Simulation summary

Within WC, B2NP (space group P3m1, no. 156) (-1.5% isotropic strain within the (11-20) plane) is found to have a volume of 8.6 A^3/atom. Within SevenNet-l3i5 (machine-learned potential), ordered RbMg0.5Cd0.5F3 (space group Fm-3m, no. 225) is found to have a longitudinal sound velocity vl (polycrystalline) of 4.829 km s⁻¹, a transverse wave speed cT in a polycrystalline solid of 2.653 km s⁻¹ and a Debye characteristic temperature from elastic data of 350.1 K. Within DFT-PBEsol, ordered Sc0.5Al0.5N (space group P3m1, no. 156) is found to have a volume of 12.3 A^3/atom. Within PBEsol+DMFT, HfTiBS (space group P-3m1, no. 164) is found to have a theoretical bandgap of 0.00 eV. Within DFT (LDA), MgAgInAl (space group Cm, no. 8) is found to have a volume of 20.3 A^3/atom. 8H-zinc(II) sulfide (-1.2% isotropic strain within the (10-10) plane) was studied in Stillinger-Weber (force field), where its energy difference ΔE with respect to the unstrained lattice equals 1.894 meV per atom and its half-trace of the in-plane stress tensor (compression negative) equals -1.366 GPa. SrLa2O2F4 (space group I4/mmm) was studied in BLYP, where its conduction-band effective mass equals 0.93 m0. Cd4BeSe2Te3 (space group Imm2, no. 44) was studied in hybrid DFT (HSE06), where its formation enthalpy equals -0.61 eV/atom. AuS2I (space group C222_1, no. 20) was studied in HSE06+D3 (remark: without LO-TO splitting), where its maximum zone-center phonon frequency (no LO-TO splitting) equals 639 cm⁻¹. Within LAK, TaNi2 (space group Immm, no. 71) is found to have a theoretical bandgap of 0.00 eV. PbGe3 (space group C2/m, no. 12) was studied in r2SCAN+SOC, where its density of states within about 0.4 eV of the Fermi energy equals 0.122 states/eV per atom. BaSrTiTe4 (space group P2_1/m, no. 11) was studied in DFT-PBEsol, where its formation enthalpy equals -1.22 eV/atom. Within DFT-PBEsol, MgCd (space group P4/mmm) is found to have a density of states within about 0.2 eV of the Fermi energy of 0.336 states/eV per atom, a free-carrier plasma energy averaged over all directions of 8.870 eV, an in-plane Drude plasma frequency of 8.591 eV, an intraband plasma energy for polarisation parallel to the c axis of 9.405 eV, a ρ0λ averaged over transport directions of 8.814 10⁻¹⁶ Ω m² and a ρλ perpendicular to the c-axis of 9.353 10⁻¹⁶ Ω m². Within optB88-vdW, Cd3Zn3S2Te4 (space group P3m1, no. 156) ([1-100], [0001] shear strain component = +3.38%) (remark: doubtful: the gap is so narrow that the bands may be crossed or inverted) is found to have a theoretical direct band gap of 0.028 eV. L12 HfIr3 was studied in r2SCAN+rVV10, where its density of states within about 0.4 eV of the Fermi energy equals 0.695 states/eV per atom. Within vdW-DF3-opt2, Si4C3Ge (space group I-42m, no. 121) (ε = +1% along [110], all other strain components zero) (remark: doubtful: the gap is so narrow that the bands may be crossed or inverted) is found to have a theoretical bandgap of 0.13 eV.